Simulation summary

Si(001)-2×1 with all other surface sites capped by H, band of the symmetric Si-H stretch of SiH3 bonded to Si (2 modes per cell) at the reacting site after the step Si2H6(g) → SiH3* + SiH3* (at the two atoms of one dimer (bare Si and bare Si)), 2.4 nm² supercell
functional: rev-vdW-DF2
remark: the product may have lower forms
average bond length for the stretching mode: 1.497 Å